Computed values

* the gas-phase abstraction Al(CH3CH(CH3)O)(CH3)2 + H → Al(CH3C(CH3)O)(CH3)2 + H2: CCSD(T)//ωB97X-D3(BJ) (remark: the same calculation in ωB97M-V missed its lab check on activation energies) ΔH‡(298 K) relative to separated reactants on the doublet surface 20.1 kJ/mol
* a-Si3N4 surface model with NH2 and NH terminations (areal densities of 4.3 and 4.3 nm⁻², respectively), band of the antisymmetric Si-C stretch of CH3 bonded to Si (mixed with the rock of CH3 bonded to Si; the lower in wavenumber of 2 such; 2 modes per cell) at the reacting site after the step N-H* + SiMe3(NMe2) → N-SiMe3* + HNMe2, 1.2 nm² supercell: GGA-PBEsol (remark: such values missed their lab check in r2SCAN+rVV10; one small patch, and a learned potential made the glass; the product may have lower forms) intensity-weighted harmonic frequency ΣI_iω_i/ΣI_i 659 cm-1
* aqueous cleavage of the Sn-O bond of Sn(CH3)2(OH)-OSn(OH)2CH3 (a cluster model of a tin-oxo resist) by HF with H3O⁺, 3 more waters included explicitly, 1 mol dm⁻³ etchant with its components already associated, metal first takes up the new ligand: PBE0-D3(BJ)/SMD//B3LYP-D4 (remark: this method missed its lab check; a lower path may exist; the metal has fewer neighbors than in many solids, so may react far more easily than its film; the metal may hold too few waters; ωB97M-V's barriers on metals are below measured ones; forms with a further bridge, which can be much lower, were left out) maximum Gibbs energy rise from the reactants or any minimum to a later transition state at 25 °C 43.4 kJ/mol, log10(k_Eyring/s⁻¹) per bond at 25 °C with 1 mol/L pre-associated etchant 5.2
* adsorbate-free Ge(100) with tilted dimers in a p(2×2) arrangement, band of the symmetric C-H stretch of CH3 bonded to Si (3 modes per cell) at the reacting site after the step SiMe3(NMe2) → SiMe3* + NMe2*, 1.3 nm² supercell: GGA-PBEsol (remark: the product may have lower forms) intensity-weighted harmonic frequency ΣI_iω_i/ΣI_i 2935 cm-1
* bare tetragonal SrTiO3(001), TiO2-ended, recoil ejection of Sr from the surface, one trajectory with 21.69 eV imparted along the outward normal to Sr lying 1.85 Å below the uppermost atom and held to the surface by 12 Sr-O bonds, 1.21 nm² surface cell at 0 K: r2SCAN molecular dynamics restoring force on Sr at 7.85 fs 3.86 eV/Å, restoring force on Sr at 16.09 fs 7.83 eV/Å, restoring force on Sr at 23.66 fs 5.31 eV/Å, restoring force on Sr at 33.55 fs -0.17 eV/Å, restoring force on Sr at 41.9 fs -1.25 eV/Å, restoring force on Sr at 51.72 fs -0.29 eV/Å
* gaseous SnMe3(NEt2), name: (diethylamido)trimethyltin: G0W0@ωB97X-D3(BJ)//ωB97X-D3(BJ) vertical ionization energy from occupied level 1 (counted from the HOMO, degenerate levels as one) 7.8 eV
* HfSiO4 [I41/amd], Co on Hf's site, charge -2, spin 3/2, about Cs symmetry: r2SCAN on HSE06 geometries combined contribution of all cobalt atoms to the net spin magnetisation 2.76 electrons, combined contribution of all hafnium atoms to the net spin magnetisation 0.01 electrons, combined contribution of all oxygen atoms to the net spin magnetisation 0.22 electrons, combined contribution of all silicon atoms to the net spin magnetisation 0.01 electrons
* an O vacancy near the interface of amorphous HfO2 on amorphous In2O3, 1.0 Å into the amorphous HfO2 from interface 1, at a site bonded to 3 Hf + 1 In: HSE (remark: one site in one model; not converged with the cell's size; a lower structure may be missing; this method missed its lab check) effective correlation energy U for defect charge q = +1 -0.24 eV